DFT results

Calculations on O interstitial in amorphous InGaZnO4 (cooling rate 270 K/ps) (site hosting a peroxo group at defect charge 0, one O having Zn neighbors at 1.94 and 1.98 Å, its partner Zn at 1.93 Å and In at 2.15 Å) with HSE06 (relaxed in HSE06) (remark: a learned potential made the glass; not checked against measurements, and a related check on crystals missed; the RPA puts such levels lower in energy; one site in one model; includes a lasting rearrangement of the glass) yield a (0/2-) charge transition level below the CBM of 0.87 eV.

Calculations on N on O's site in amorphous In-Ga-Zn oxide (In:Ga:Zn = 5:1:6) (at an O site originally bonded to Ga at 1.82 Å, Zn at 1.85 Å, In at 2.06 Å) with HISS (remark: a learned potential made the glass; not checked against measurements, and a related check on crystals missed; a single hole may be bound too weakly; one site in one model) yield a (+/0) charge transition level below the CBM of 1.09 eV and a (+/0) charge transition level above the VBM of 1.77 eV.

With r2SCAN+rVV10 on rescaled r2SCAN geometries, we obtain for C_i diffusion in tetragonal tungsten silicide (WSi2) in I4/mmm (remark: not checked against measurements) an energy barrier to diffusion parallel to the (001) plane uncorrected for zero-point vibrations of 0.82 eV and an Em in the (001) plane (incl. r2SCAN ZPE) of 0.79 eV.

With BEEF-vdW on rev-vdW-DF2 geometries, we obtain for an ordered monolayer of the thiol C12H26S (R-SH → RS* + H*, R = dodecyl, H* on a surface anion) on bare (110)-oriented RuO2 surface (remark: this kind of calculation missed its lab check; r2SCAN+rVV10's magnetism here may be an artefact; at one density or more, a packing that reacted further is lower, so the layer may not last; at one density or more, without spin, though the layer may be magnetic) a surface density that minimises the energy per adsorbed molecule (2.55, 3.4 and 5.1 compared) of 2.55 molecules/nm².

With LAK on r2SCAN geometries, we obtain for an O atom (bonded to 3 Ga; 2.81 Å from the defect) at an O vacancy (charge +2; the missing O was bonded to 3 Ga; nearest metals Ga at 1.7 Å, Ga at 2.4 Å, Ga at 2.7 Å, Ga at 2.9 Å and Ga at 3.2 Å) in amorphous ternary oxide containing gallium and zinc in a mole ratio of 5 to 1 (remark: such values missed their lab check; a learned potential made the glass) an oxygen-17 quadrupolar coupling C_Q of 4.94 MHz.

Calculations on the reaction Ti(OiPr)4 → Ti(OiPr)3* + OiPr* (dissociative adsorption) on bare monoclinic ZrO2(-111) (1.33 nm² cell) with r2SCAN+rVV10 (remark: the saddle covers only a later part of the step; charges from the smooth valence density) yield a Bader atomic charge on the reacting Zr centre at the saddle point of 2.70 e and a Bader atomic charge on the reacting Ti centre at the saddle point of 2.26 e.

Calculations on the recoil ejection of HfF from the surface of monoclinic HfO2(-111) with a hydroxylated surface of 2.3 μ1-OH and 2.3 bridging OH per nm², in which 3.1 OH per nm² were replaced by F (Hf at z_top − 2.01 Å (z_top = highest atom), HfF kicked as one unit along the outward normal with its shared ligands, bonded to the surface via 6 Hf-O and 1 F-Hf, A = 1.31 nm², T = 0 K, 20.18 eV recoil, single trajectory, fragment = kicked atoms + ligands that went with them − any that came off) with r2SCAN molecular dynamics (remark: may be off, as the trajectory didn't conserve energy well) yield a kinetic energy associated with the fragment's normal velocity at 135.95 fs of 1.66 eV, a kinetic energy associated with the fragment's normal velocity at 177.26 fs of 1.24 eV, a kinetic energy associated with the fragment's normal velocity at 242.12 fs of 0.89 eV, a kinetic energy associated with the fragment's normal velocity at 305.22 fs of 0.63 eV and a kinetic energy associated with the fragment's normal velocity at 385.5 fs of 0.42 eV.

Calculations on Co(tmeda)Cl2* + SiCl3* → Co(tmeda)Cl* + SiCl4* on Co/Si-terminated CoSi2(110) (tmeda: tetramethylethylenediamine) with harmonic transition-state theory on RPBE//rev-vdW-DF2 (remark: only an estimate, as no saddle converged; further bonds break past the saddle) yield a log10 of the reverse rate constant in s⁻¹ at 300 °C, per site at unit coverages of 8.9.

Calculations on gaseous Mn(OH)(Me-amd) (name: (N,N'-dimethylacetamidinato)(hydroxo)manganese) with ωB97M-V//ωB97X-D3(BJ) (remark: spin-contaminated) yield a Mn 4s character of the excess-electron orbital in the relaxed anion of 46 %, a Mn 3d character of the excess-electron orbital in the relaxed anion of 18 %, a proportion of the additional electron's orbital in the relaxed negative ion not described by the free atoms' occupied shells of 28 % and an RMS radius of the excess-electron orbital in the relaxed anion of 2.9 angstrom.

With rev-vdW-DF2, we obtain for an ordered monolayer of C6H6O (R-OH → RO* + ½ H2, R = phenyl) on bare TiN(100) (4.48 molecules per nm², 2 per cell) (remark: not checked against measurements) an energy change per molecule on reaction of the gas with the uncoated surface (negative if energy is released) of -1.58 eV, a monolayer formation energy per unit area from the uncoated surface and the gas (negative if favourable) of -7.1 eV/nm² and a work function of the unfunctionalized surface of 3.18 eV.

With harmonic transition-state theory on optB88-vdW//rev-vdW-DF2, we obtain for SiH2I2* dissociation into SiHI2* and H* on Si-terminated Mo3Si(110) with 8.9 preadsorbed Cl atoms per nm² (1.35 nm² surface supercell) (remark: the same calculation in rev-vdW-DF2 missed its lab check on clean surfaces' barriers; the surface itself rearranges; the barrier may be too high, as the path starts above the reactants' lowest state; the layer rearranges into a higher form than its reference, and a lower one may exist) a log10 of the reverse rate constant in s⁻¹ at 300 °C, per site at unit coverages of -3.4.

Calculations on BH3 adsorbed on (110)-oriented molybdenum after prior adsorption of 2.3 C₅H₅ groups per nm² (1.75 nm² surface supercell) with rev-vdW-DF2 (remark: this method missed its lab check on clean surfaces) yield a surface binding energy of the adsorbate, Eb (negative if bound) of -3.16 eV.

With r2SCAN+rVV10, we obtain for a shorted capacitor of wurtzite AlN (0001) between Ti-ended TiN(111) electrodes (8 cation planes thick, rock-salt TiN strained to fit the film, abrupt single-domain model, with 2/3 N added for each outermost cation at its top interface, polarized away from the top interface) (remark: not checked against measurements; an electrode reconstructed) a ratio of the out-of-plane polarization in the middle of the film to that of the bulk of 99 %.

With r2SCAN-D4/SMD//B3LYP-D4, we obtain for Si–Si bond scission by aqueous OH⁻ in Si(OH)3-Si(SiH3)(GeH3)2 (SiGe cluster model) (3 extra explicit H2O, [etchant] = 1 M, associative pathway) (remark: this method missed its lab check) a ΔG‡ at 25 °C (maximum rise in G from the reactants or any prior minimum) of 57.2 kJ mol⁻¹ and a log10 of the Eyring rate constant per bond (s⁻¹) at 25 °C and 1 M etchant of 2.8.

With DFT-r2SCAN, we obtain for interstitial H in a non-crystalline In-Si-Zn mixed oxide (In:Si:Zn = 3:1:2 by moles of metal) (site-averaged, Fermi level at the conduction band minimum (n-type limit), ½H2 reference) (remark: a learned potential made the glass; not checked against measurements; some of its traps are shallow in r2SCAN, and may ionise in a larger cell) an E^f (q = -1) of 0.66 eV.

Calculations on the intermediate of OH⁻-mediated Si-N bond scission in Si(NH2)3-NH2 (silicon nitride cluster model) in aqueous solution (no further explicit waters, etchant at 1 mol/L, associative path; at this point: adduct) with B3LYP-D4/C-PCM yield a Si–N distance to the leaving group of 1.771 angstrom, an internuclear separation R(Si–O) of the new bond of 1.852 angstrom and an angle between the newly formed bond and the leaving-group bond of 87 degrees.

Calculations on the aqueous cleavage of the Mo-O bond of MoO2(OH)-OMoO2OH (a cluster model of MoO3) by H3PO4 (2 further explicit waters, etchant at 1 mol/L, an alternative to the lowest path found, a path on which the metal first binds the new group) with r2SCAN-D4/SMD//B3LYP-D4 (remark: this method missed its lab check; the metal has fewer neighbors than in many solids, so may react far more easily than its film; the metal may hold too few waters; ωB97M-V's barriers on metals are below measured ones; forms with a further bridge, which can be much lower, were left out) yield a ΔG‡ at 25 °C (maximum rise in G from the reactants or any prior minimum) of 45.0 kJ mol⁻¹.

Calculations on the reaction Si-CH3 + CH3OH → Si-OCH3 + CH4 of one molecule with one Si-CH3 bond in OSG (SiCOH) with one methyl group per three Si atoms (modeled as Si30C10O55H30) (reactant complex at a single typical site: bond length 1.84 Å, Si under attack with 3 O and 1 C neighbors, departing C with 3 H and 1 Si neighbors at 109°, 111° and 112° to the bond) with r2SCAN+rVV10 (remark: the glass is a bond-switching model) yield a Si(attacked)–C(leaving) distance of 1.84 angstrom, an internuclear distance r between the attacked silicon and the oxygen of the attacking molecule of 5.58 angstrom, a r(O_mol···H_transferred) of 0.97 angstrom and a leaving C–transferred H separation of 5.43 angstrom.

Calculations on a C atom (in C2H6N; bonded to 3 H and N, and to 2 Ti of the surface) of reacted SiMe2(NMe2)2 (split into C4H10NSi (on Ti), 2 × H (on Ti) and C2H6N (on Ti)) on clean Ti(0001) (adsorbed at a surface density of 0.84 × 10¹⁴ per cm²) with r2SCAN ΔSCF on r2SCAN+rVV10 geometries (remark: its lab check passed, but had no case like this; other products may be lower) yield a C 1s core-level binding energy (CLBE, Fermi-level reference, aligned to one measured peak) of 285.98 eV.

Calculations on an O atom (of a hydroxyl; neighbours In at 2.20 Å (which has 6 O), In at 2.24 Å (5 O), In at 2.26 Å (5 O); H at 0.980 Å; 0.98 Å from the defect) at interstitial H (charge +1; as a hydroxyl; nearest metals Zn at 2.5 Å, Ga at 2.6 Å, In at 2.6 Å, In at 2.7 Å and In at 2.7 Å) in amorphous mixed oxide of indium, gallium and zinc in the atomic proportions 2:3:1 with DFT-r2SCAN (remark: such values missed their lab check; a learned potential made the glass) yield an oxygen-17 quadrupolar coupling C_Q of -5.28 MHz and a ηQ of 0.21.

Calculations on Nb_Al in α-Al2O3 in R-3c (charge +1, spin 1/2, about C1 symmetry, nucleus: Nb with 6 O at 1.90 to 2.09 Å, part of the defect and with the most spin) with DD-PBE0 on HSE06 geometries yield an atomic spin population (Voronoi partitioning) of 0.772 electrons.

Calculations on N2 on Ru(0001) + 3.1 Me-amd/nm² precoverage (1.59 nm² cell, Me-amd: N,N'-dimethylacetamidinate) with rev-vdW-DF2 (remark: this method missed its lab check on clean surfaces) yield a surface binding energy of the adsorbate, Eb (negative if bound) of -0.79 eV.

Calculations on Au on Al's site in InAl3As4 in P-43m (an ordered alloy) with DFT-HSE06 yield a lowest thermodynamically stable charge state of -2 e.

Calculations on O_Te in zinc telluride (ZnTe) (neutral charge state, relaxed off-site O, defect density 1e20 cm^-3) with r2SCAN + T-matrix and Boltzmann transport (remark: this method missed its lab check) yield a lattice thermal conductivity κL at 300 K in the mass-only approximation for defect scattering of 14.8 W m⁻¹ K⁻¹ and a κL (300 K, defect IFC perturbation only) of 7.73 W m⁻¹ K⁻¹.

Calculations on the aqueous conversion of [Mo(C2H3O2)(OH)3(H2O)2] (distorted octahedral, triplet, ligand bound by 1 carboxyl O) to [MoO(C2H3O2)(OH)(H2O)3] (octahedral, singlet, ligand bound by 1 carboxyl O) (balanced by liquid water; ligand, in any protonation state: acetate) with ωB97M-V/SMD//B3LYP-D4 with no outer waters (remark: not checked against measurements) yield a ΔG° at 25 °C of 15.2 kJ mol⁻¹.

With RPBE//r2SCAN+rVV10, we obtain for the reaction Ni* + 2 Cl* + 2 H2(g) → NiH2(g) + 2 HCl(g) at the added Ni atom (originally bonded to 4 Cl) on NiCl2(10-14) surface with one added formula unit of NiCl2 (surface unit cell of 1.44 nm²) (remark: r2SCAN+rVV10 missed its lab check on which materials etch; another spin state is close in energy; its electronic state is in doubt) an overall reaction energy per atom removed of 3.06 eV.

With PBEsol ΔSCF on r2SCAN+rVV10 geometries, we obtain for a surface W atom (bonded to 10 W, and to F and C of the adsorbate; 0.1 Å above the adsorbate-free surface's top heavy atom) beside reacted CF2 (split into CF (on W) and F (on W)) on clean W(110) (adsorbed at a surface density of 0.88 × 10¹⁴ per cm²) (remark: its lab check passed, but had no case like this; other products may be lower) a W 4f7/2 core-level binding energy (CLBE, Fermi-level reference, aligned to one measured peak) of 31.51 eV and an EB(W 4f7/2) − EB(substrate W 4f7/2) of 0.12 eV.

With transition-state theory on r2SCAN+rVV10, we obtain for the reaction Ge-Ge + NH3 → Ge-NH2 + H-Ge of one molecule with one Ge-Ge bond in amorphous GeSe network (at one 2.5 Å bond picked for a low transition state, with the attacked Ge bonded to 4 Ge, and the leaving Ge to 3 Se and 1 Ge at angles of 92°, 93° and 148° to the bond) (remark: not checked against measurements; a learned potential made the glass; a higher saddle may lie on the way; no tunnelling or back reaction) a log₁₀(k0/s⁻¹) at 900 °C, with the zero-point term absorbed into the prefactor k0 of 13.7.

Calculations on the Pb solute atom at the (111) surface of cubic Cu in Fm-3m (close-packed B step (triangular riser) of the non-reconstructed (332) vicinal face, 11.7 Å terrace width, Pb line density 1 per 7.6 Å of step) with r2SCAN+rVV10 on rescaled PBEsol geometries (remark: this method missed its lab check; sensitive to the k-mesh) yield a step binding energy (most stable step site vs. most stable terrace site, positive if the step is favored) of 0.38 eV, a ΔE_step per unit step length (Pb, terrace → step) of -50 meV/Å, a dilute-limit Boltzmann estimate of log10(best step site occupancy/best terrace site occupancy) at 25 °C of 6.4, a dilute-limit Boltzmann estimate of log10(best step site occupancy/best terrace site occupancy) at 200 °C of 4.0 and a dilute-limit Boltzmann estimate of log10(best step site occupancy/best terrace site occupancy) at 400 °C of 2.8.

With r2SCAN on r2SCAN+rVV10 geometries, we obtain for a Cl atom (bonded to 3 Rh of the surface; one of 2 alike) of the adsorbed product of the step TiCl3* → TiCl2* + Cl* (earlier: TiCl4 dissociates at its bond to Cl) on clean Rh(111) (adsorbed at a surface density of 1.01 × 10¹⁴ per cm²) (remark: the product may have lower forms) a ground-state Bader charge of Cl of -0.41 e, an atoms-in-molecules (AIM) charge on Cl with the core vacancy present and its charge counted of -0.01 e and a ΔN_Bader of the adsorbate (core-hole state minus ground state, overestimates charge transfer) of 0.66.

Calculations on [NiCl(H2O)5]²⁺(aq) (doublet state, octahedral geometry) with ωB97M-V/SMD//B3LYP-D4 with no outer waters (remark: spin-contaminated) yield a WBI of the Ni-Cl bond of 0.63, a smallest Ni–O(water) Wiberg bond index (WBI) of 0.23 and a highest WBI among the Ni–H2O bonds of 0.25.

With HSE06 on r2SCAN geometries, we obtain for a Ga atom (bonded to 6 O; 2.93 Å from the defect) at interstitial H (charge -1; as H on metal; nearest metals In at 1.8 Å, In at 2.3 Å, Ga at 2.4 Å, Ga at 2.6 Å and Ga at 2.9 Å) in amorphous ternary oxide containing indium and gallium in a mole ratio of 3 to 1 (remark: such values missed their lab check; a learned potential made the glass; it may ionize in a larger cell; usually not the lowest form at this charge; the sign means little, as η is near 1) a ⁷¹Ga QCC (C_Q) of -14.5 MHz.